With HSE06 on r²SCAN geometries, we obtain for a metal with a share of the trapped electrons at an O vacancy holding one H (charge -1; with two electrons trapped on metals) in amorphous InGaZnO4 cooled from the melt at 270 K/ps (remark: such values missed their lab check; a learned potential made the glass; most sites may ionize in a larger cell; most sites include a lasting rearrangement of the glass; most sites are probably less stable than at charge +1) a ⁶⁷Zn nuclear quadrupole coupling constant C_Q (mean absolute value, 9 sites with Zn in that position) of 24.1 MHz, a minimum absolute nuclear quadrupole coupling constant C_Q of zinc-67 among 9 sites where that atom is zinc of 15.0 MHz, a maximum magnitude of the ⁶⁷Zn quadrupolar coupling constant C_Q over 9 sites where that atom is Zn of 44.3 MHz and a 1σ spread in the magnitude of C_Q(⁶⁷Zn) across 9 Zn sites of 10.2 MHz.
With DFT (r2SCAN), we obtain for a Zn atom (bonded to 4 O; 3.98 Å from the defect) at an O vacancy (charge 0; the missing O was bonded to 3 In; nearest metals In at 1.8 Å, In at 2.0 Å, In at 2.6 Å, Ga at 3.4 Å and Ga at 4.0 Å) in amorphous In-Ga-Zn-O (In:Ga:Zn = 1:2:1) (remark: not checked against measurements; a learned potential made the glass; includes a lasting rearrangement of the glass; with the core hole its sign may differ) an initial-state Zn 1s core-level shift (CLS) from the mean Zn binding energy in the defect-free film of -0.55 eV and a change in the atom's initial-state Zn 1s binding energy on introducing the defect of -0.13 eV.
Calculations on the reaction CH2CHN* → CHCHN* + H* on Al/Ni-terminated NiAl(110) with rev-vdW-DF2 yield a stretched C-H bond length in the TS geometry (bond breaking) of 1.76 angstrom, a transition-state imaginary-mode wavenumber with immobile slab atoms, sign dropped of 749 cm⁻¹, a net Bader charge of the adsorbate at the transition state of -1.88 e and a ZPE difference between transition state and initial state of -0.15 eV.
With r²SCAN-D4//ωB97X-D3(BJ), we obtain for the gas-phase dissociative electron attachment e⁻ + RuH2(CO)4 → RuH(CO)4 + H⁻ (remark: not checked against measurements) a thermochemical reaction threshold ΔE(0 K) of 2.28 eV.
With hybrid DFT (HSE06), we obtain for As on N's site next to interstitial H in wurtzite GaN in P63mc (in its lowest form at each charge) (remark: not checked against measurements) a ΔV_rel (q = +1, E_F = E_V) of 22.5 Å3, an Ω_rel for q = +1 with E_F at the conduction-band minimum of 28.6 Å3, a slope of defect formation energy vs. (001) biaxial tensile strain, charge state +1, Fermi level at VBM of -527 meV/%, a strain derivative of the defect formation energy for uniaxial stress along [100] (tensile strain positive), charge state +1, E_F at the VBM, minimum over defect orientations of -195 meV/% and a formation energy change per unit tensile strain under [100] uniaxial stress, highest value over orientations, q = +1, E_F at the valence band maximum of -148 meV/%.
With r²SCAN with a full core hole, we obtain for an O atom (of a hydroxyl; neighbours Zn at 2.02 Å (which has 4 O), In at 2.23 Å (6 O), In at 2.50 Å (6 O); H at 0.993 Å; 0.99 Å from the defect) at interstitial H (charge +1; as a hydroxyl; nearest metals Zn at 2.1 Å, Zn at 2.4 Å, In at 2.6 Å, In at 2.7 Å and Zn at 2.7 Å) in non-crystalline In-Zn oxide of metal composition In:Zn = 1:3 (remark: such values missed their lab check; a learned potential made the glass; includes a lasting rearrangement of the glass) a chemical shift of the O K absorption edge onset vs. the same atom with the defect absent of 1.10 eV and an O K-edge absorption centroid shift relative to the same atom without the defect of 0.71 eV.
With ωB97M-V//PBE0-D3(BJ), we obtain for gaseous GeH3 a ground-state multiplicity of 2.
Calculations on the formation of Ti(N(CH3)2)2Cl* and AlH3Cl* from Ti(N(CH3)2)2Cl2* and AlH3* on the Al termination of Al3Ti(110) with rev-vdW-DF2 yield a stretched Ti-Cl bond length in the TS geometry (bond breaking) of 3.40 angstrom, a transition-state Cl–Al distance for the bond being formed of 2.48 angstrom, a transition-state imaginary-mode wavenumber with immobile slab atoms, sign dropped of 89 cm⁻¹, a net Bader charge of the adsorbate at the transition state of -2.80 e and a ZPE difference between transition state and initial state of -0.06 eV.
With LAK on r²SCAN geometries, we obtain for Hf-doped ZnO (P63mc, 2.78% of Zn sites substituted, 1.2×10²¹ cm⁻³) (periodic charge-neutral doping, pristine r2SCAN lattice constants, SOC not included) (remark: not checked against measurements) a host-core-aligned shift of the valence band maximum (VBM) with doping of -0.003 eV, an unfolded spectral weight of the valence band maximum of 82 %, a projection of the VBM state onto Hf of 0.1 %, a ΔE_CBM (doped minus undoped, host cores aligned) of -0.050 eV, a CBM spectral weight of 99 % and a Hf contribution to the conduction band minimum of 1.6 %.
With optB88-vdW//r²SCAN+rVV10, we obtain for the reaction MoOF4 → MoOF3* + F* on clean Cu(111) (0.88 nm² periodic slab model) (remark: not checked against measurements) an annealed-surface reaction energy, separated reactants to adsorbed products of -0.10 eV.
Calculations on Na1 Sn5 in P-421m (relaxed using the r2SCAN functional) with PBEsol + Boltzmann transport with a constant relaxation time (remark: the same calculation in r2SCAN missed its lab check on Hall coefficients for a constant mean free path; so anisotropic that a polycrystal's value can lie far from the mean) yield an ordinary R_H at 295 K (H ∥ a, low-field limit, negative if electron-like) of -5.01 ×10⁻¹⁰ m³/C, an ordinary weak-field Hall coefficient at 295 K with the field along the c axis (negative for electron-like carriers) of 0.542 ×10⁻¹⁰ m³/C and a directional mean of the ordinary Hall coefficient for ω_cτ ≪ 1 at 295 K (R_H < 0 for electrons) of -3.16 ×10⁻¹⁰ m³/C.
With hybrid DFT (HSE06), we obtain for a N–N defect pair (N_O–N_O) in monoclinic hafnium oxide in P21/c (charge -1, spin 1/2, on the O site with 4 Hf at a mean 2.20 Å and the O site with 4 Hf at a mean 2.20 Å, about Ci symmetry, nucleus: Hf with 6 O at 2.06 to 2.27 Å and 1 N at 2.23 Å, 2.23 Å from the atom with the most spin, mean of 2 alike) (remark: this charge is never the stable one) a site spin magnetisation (Voronoi-cell integration) of 0.011 electrons, an integrated p spin density inside the atomic PAW sphere of 0.002 electrons and a N_d↑ − N_d↓ in the atom's PAW sphere of 0.007 electrons.
With r²SCAN on r²SCAN+rVV10 geometries, we obtain for a C atom (bonded to H, 2 C and Co; one of 5 alike) of intact adsorbed CoCp(CO)2 on clean Rh(111) (coverage 1.01 × 10¹⁴ cm⁻²) (remark: at best metastable, as a reacted form is lower) an initial-state Bader charge of C (no core hole) of -0.08 e, a Bader atomic charge q(C) in the core-hole final state, hole charge counted of -1.26 e, a number of electrons gained by the adsorbate on core-hole formation from Bader analysis, which overestimates the charge transfer of 0.76 and a full span of initial-state C 1s XPS shifts within the set of like atoms (highest − lowest) of 0.19 eV.
Calculations on CH2C(O)CHC(CH2)O adsorbed on Sc/Si-terminated ScSi(010) (axes c < a < b) with RPBE//rev-vdW-DF2 (remark: the same calculation in rev-vdW-DF2 missed its lab check) yield an E_form (ref. CH4(g), H2O(g), H2(g)) of 4.43 eV.
Calculations on BCl3 on the bare Ta-terminated θ-TaN(0001) surface (intact molecule, surface coverage 1.12 nm^-2) with r²SCAN+rVV10 (remark: the surface is metastable, as it has a lower form; at best metastable, as a reacted form is lower in r2SCAN+rVV10) yield a d_min(Cl_ads-Ta_surf) of 2.54 angstrom, a d_min(B_ads-Ta_surf) of 2.54 angstrom and a maximum change in B–Cl bond length upon adsorption of 0.155 angstrom.
With RPBE on rescaled r²SCAN geometries, we obtain for H trapped at a vacancy of Nb in NbC in Fm-3m (H next to 1 C, including the vacancy's formation, H taken from H2 gas, removed Nb referred to the pure element) (remark: not checked against measurements; the defect's cell may have distorted, which slightly raises its energy) a heat of solution without zero-point correction of 4.55 eV and a ZPE-corrected solution energy (ZPE from r2SCAN) of 4.66 eV.
Calculations on the elementary step chain-C6* → 2 CCC* over Ir(211) (chain-C6: a chain of bare carbon atoms) with rev-vdW-DF2 (remark: this method missed its lab check; a much lower path may exist) yield an energy barrier for the surface reaction from the adsorbed initial state of 1.96 eV.
Calculations on polar orthorhombic (Pca21) ZrO2 with Si on 6.25% of the cation sites ((001) film at -3% biaxial strain, one quasi-random Zr30Si2O64 cell) with r²SCAN+rVV10 yield a Z*(Si), mean of 4.07 e, a Z*(Zr), mean of 5.36 e and a Z*(O), mean of -2.64 e.
With scalar-relativistic r²SCAN, we obtain for an isolated neutral Zr–Ru atom pair (for the lowest-energy unrestricted determinant found) (remark: spin-contaminated, so the true ground state's may differ) a twice the total spin projection (2S_z) at 0.4 Å of 2, a twice the total spin projection (2S_z) at 0.8 Å of 0.00, a twice the total spin projection (2S_z) at 1.3 Å of 0.00, a twice the total spin projection (2S_z) at 1.4 Å of 0.00, a twice the total spin projection (2S_z) at 1.5 Å of 0.00 and a twice the total spin projection (2S_z) at 1.6 Å of 0.00.
With ωB97M-V//ωB97X-D3(BJ), we obtain for gaseous In(SiMe3)Cl (name: chloro(trimethylsilyl)indium) (remark: not checked against measurements) an adiabatic ionization energy (rearranged cation) of 4.90 eV.
Calculations on atomic S adsorbed on hydroxylated anatase TiO2(001), with 4.7 terminal OH per nm² (coverage of 0.78 × 10¹⁴ cm⁻²) with r²SCAN+rVV10 (remark: the real surface's reconstruction is left out) yield a surface preparation energy (distortion to the adsorption geometry) of 0.82 eV, an adsorbate-slab interaction energy, excluding deformation energies of -2.37 eV, a nonlocal vdW term of the adsorption energy of -0.15 eV, a ZPE change on adsorption of 0.05 eV and a top harmonic vibrational wavenumber of the adsorbate of 844 cm⁻¹.
With r²SCAN+rVV10, we obtain for the etch step (*N)2(*NH)Si(SH) + H2O(g) → (*N)2Si(OH)(SH)···*NH2 (H2O adding across the Si-N back bond (to *NH)) on β-Si3N4(0001) (NH2: 6.0 nm⁻², NH: 6.0 nm⁻²) (lateral cell size: 1.50 nm²) (remark: not checked against measurements) a reactant adsorption energy (negative if bound) of -0.45 eV and an E_rxn (product minus isolated reactants) of 0.69 eV.
With PBEsol ΔSCF on HSE06 geometries, we obtain for a Si atom (bonded to 1 O at 1.64 Å, 2 N at 1.71 to 1.76 Å and 1 Si at 2.40 Å; bonded to the added O; 0.5 Å into the amorphous Si3N4 from the interface) at an N dangling bond (backed by two Si) with O in place of the N (charge 0; 0.6 Å into the amorphous Si3N4 from the interface) in a stack of Si3N4-covered Si(001) (remark: atoms' shifts narrowly missed their lab check; one small model of the interface; the frozen core made Si's shifts 12% too large in test molecules) a Si 2p binding energy shift with respect to the same atom without the defect of 0.47 eV, an initial-state contribution to the Si 2p core-level shift relative to the same atom without the defect of 0.41 eV and a final-state contribution to the Si 2p core-level shift relative to the same atom without the defect of 0.06 eV.
With CCSD(T)//PBE0-D3(BJ), we obtain for the gas-phase reaction BiH2(OiPr) → BiH + iPrOH (remark: not checked against measurements; the products need a change of spin) a single-step barrier height in enthalpy at 298 K of 142.0 kJ/mol.